First-principles data

We ran r²SCAN on a neutral Li interstitial in Pb4S3Se (space group P-1) (32-atom cell) and found that its computed widest gap near the Fermi level is 0.686 eV and its computed gap between filled and empty levels is 0.000 eV.